TiNb2Si5Ge in C2 by optB88-vdW (remark: doubtful: it includes the strain energy of another functional's geometry) => mixing enthalpy with respect to C222 TiNb2Ge6 and C222 TiNb2Si6 11.98 meV/atom